(10-11) Ca₂P surface (R-3m, no. 166), 14.2 Å film by DFT (PBEsol) -> ⟨d_NN⟩ 2.770 Å, film thickness (nucleus to nucleus) 11.66 Å, minimum interatomic distance 2.702 Å
(001) fcc Co surface, 5.2 Å film by DFT (PBEsol) -> ⟨d_NN⟩ 2.421 Å, film thickness (nucleus to nucleus) 3.383 Å, minimum interatomic distance 2.421 Å
(11-20) Na₄TlCl₄Br surface (R-3m, no. 166), 4.1 Å film by DFT (PBEsol) -> ⟨d_NN⟩ 2.679 Å, film thickness (nucleus to nucleus) 2.372 Å, minimum interatomic distance 2.641 Å
(110) Ti₂CoAl₃ surface (P4mm, no. 99), 6.1 Å film by DFT (PBEsol) -> ⟨d_NN⟩ 2.545 Å, film thickness (nucleus to nucleus) 4.561 Å, minimum interatomic distance 2.332 Å
WP, film with its surfaces parallel to the (100) planes, about 11 Å thick, with C for the outermost P by DFT-LDA -> ⟨d_NN⟩ 2.322 Å, thickness between the outermost atoms 9.166 Å, distance from a substituted site to the nearest host atom in the film 2.140 Å
HfSeTe (P3m1, no. 156), isolated sheet, 3 layers by PBE+D3(BJ) -> ⟨d_NN⟩ 2.737 Å, thickness between the outermost atoms 16.16 Å, mean interlayer spacing ⟨d⟩ 6.389 Å
(110) MoNi surface (P4/mmm, no. 123), 11.1 Å film by DFT (PBEsol) -> ⟨d_NN⟩ 2.525 Å, film thickness (nucleus to nucleus) 9.136 Å, minimum interatomic distance 2.470 Å
(11-20) NaLaOSe surface (R3m, no. 160), 10.0 Å film by DFT (PBE) -> ⟨d_NN⟩ 2.460 Å, film thickness (nucleus to nucleus) 9.219 Å, minimum interatomic distance 2.148 Å
(010) NiCuAl₂ surface (Cm, no. 8), 7.3 Å film by DFT (PBE) -> ⟨d_NN⟩ 2.441 Å, film thickness (nucleus to nucleus) 5.911 Å, minimum interatomic distance 2.367 Å
(110) MnFePtCo surface (P4mm, no. 99), 6.0 Å film by DFT (PBEsol) -> ⟨d_NN⟩ 2.452 Å, film thickness (nucleus to nucleus) 4.264 Å, minimum interatomic distance 2.300 Å
(11-20) InVC₂ surface (R3m, no. 160), 6.8 Å film by DFT (PBEsol) -> ⟨d_NN⟩ 1.914 Å, film thickness (nucleus to nucleus) 5.497 Å, minimum interatomic distance 1.785 Å
CuNi3 (Pm-3m), (111) surface, 4.0 Å film by DFT (PBEsol) -> ⟨d_NN⟩ 2.396 Å, film thickness (nucleus to nucleus) 2.211 Å, minimum interatomic distance 2.372 Å
(110) HfPtSi surface (Pnma, no. 62), 6.7 Å film by DFT (PBEsol) -> ⟨d_NN⟩ 2.475 Å, film thickness (nucleus to nucleus) 5.917 Å, minimum interatomic distance 2.324 Å
(110) D03 Mn₃Si surface, 7.9 Å film by DFT (PBEsol) -> ⟨d_NN⟩ 2.399 Å, film thickness (nucleus to nucleus) 6.116 Å, minimum interatomic distance 2.384 Å
(110) full-Heusler Co₂FeAl surface, 6.0 Å film by DFT (PBEsol) -> ⟨d_NN⟩ 2.403 Å, film thickness (nucleus to nucleus) 4.250 Å, minimum interatomic distance 2.383 Å
Hg2SiO4 (Fddd), sheet, 1 layer by PBE+D3(BJ) -> ⟨d_NN⟩ 1.736 Å, thickness between the outermost atoms 2.081 Å, lattice constant a 6.567 Å, b 10.80 Å